First-principles data

1. CdHg2Te3 in Pm, No. 6: HSE06 calculated largest energy gap near the Fermi level 0.388 eV, calculated gap between the highest occupied and lowest unoccupied levels 0.388 eV
2. ordered Hf0.5Ti0.5S1.25Se0.75 in P3m1, No. 156, lutetium on the hafnium site (site 1 of 2), 1 in 8: r²SCAN+D3(BJ) ΔE_sub 0.31 eV
3. ordered Cs0.5K0.5CaBi in P4mm, No. 99: HSE06 GH 8.08 GPa, Hill-averaged Young's modulus 20.90 GPa, stiffness matrix element C11 35.74 GPa, stiffness matrix element C12 4.50 GPa, stiffness matrix element C13 11.52 GPa, stiffness matrix element C33 25.19 GPa
4. Zn3Al in I4/mmm, neutral Zn vacancy (site 1 of 2), 32-atom cell: HSE06 density of states within about 0.4 eV of the Fermi energy 0.272 states/eV per atom